Simulation summary

r²SCAN run on hexagonal Laves phase CeOs2 finished: formation enthalpy = -0.2 eV per atom
r²SCAN run on Zr2Mn5B4 in Fmmm, #69 finished: formation enthalpy = -0.4 eV per atom
r²SCAN run on TaVGeC in P-6m2, #187 finished: formation enthalpy = -0.5 eV per atom
r²SCAN run on NiPt5 in P-62m, #189 finished: formation enthalpy = 0.0 eV per atom
r2SCAN+rVV10 run on Cs2ZrI4Br2 in C2/m, #12 finished: formation enthalpy = -1.6 eV per atom
r²SCAN run on Ca3AuN in Pnma, #62 finished: formation enthalpy = -0.8 eV per atom
r²SCAN run on La3Ir3Zn2 in Cmcm, #63 finished: formation enthalpy = -0.6 eV per atom
r2SCAN+rVV10 run on HTeO3 in Pna21 finished: formation enthalpy = -1.1 eV per atom
r2SCAN+rVV10 run on W3MoTe2Se6 in P3m1 finished: formation enthalpy = -0.5 eV per atom
r²SCAN run on ordered NiTe0.5Se0.5 in Cm, #8 finished: formation enthalpy = -0.2 eV per atom
r²SCAN run on SrMg11Rh in C2/m finished: formation enthalpy = -0.1 eV per atom
r2SCAN+rVV10 run on Ba2RhSbN in P4/mmm finished: formation enthalpy = -0.8 eV per atom
r²SCAN run on Mg3In12Sn in P4/mmm, #123 finished: formation enthalpy = 0.0 eV per atom
r2SCAN+rVV10 run on C34H30N4O2 in P-1, #2 finished: formation enthalpy = -0.1 eV per atom
r2SCAN+rVV10 run on C12H12O4 in P21 finished: formation enthalpy = -0.3 eV per atom
r2SCAN+rVV10 run on Sn4BiSb in Pmmm, #47 finished: formation enthalpy = 0.1 eV per atom